Ca2La3H13 in C2/m, element: H, temperature: 600, vacancies: 2; PET-MAD corrected by r²SCAN, by classical dynamics; log10 of the H tracer diffusion coefficient (or its upper bound) at 600 K with 2% H vacancies, from MD with a DFT-corrected potential: -5.29 cm²/s; base-10 logarithm of the partial ionic conductivity of hydrogen at 600 K with 2% of H sites unoccupied (value or upper bound): 0.11 log₁₀ of S/cm; E_a for H diffusion (2% H-site vacancies, DFT-corrected MLIP-MD): 0.30 eV
rock salt CsH, element: H, temperature: 600, vacancies: 2; PET-MAD corrected by r²SCAN, by classical dynamics; log10 of the H tracer diffusion coefficient (or its upper bound) at 600 K with 2% H vacancies, from MD with a DFT-corrected potential: -5.76 cm²/s; base-10 logarithm of the partial ionic conductivity of hydrogen at 600 K with 2% of H sites unoccupied (value or upper bound): -1.03 log₁₀ of S/cm; E_a for H diffusion (2% H-site vacancies, DFT-corrected MLIP-MD): 0.20 eV
Rb3ZnH5 in I4/mcm, #140; PET-MAD corrected by r²SCAN, by classical dynamics (remark: an upper limit); log10 of the H tracer diffusion coefficient (or its upper bound) at 600 K with 2% H vacancies, from MD with a DFT-corrected potential: -7.97 cm²/s; base-10 logarithm of the partial ionic conductivity of hydrogen at 600 K with 2% of H sites unoccupied (value or upper bound): -3.09 log₁₀ of S/cm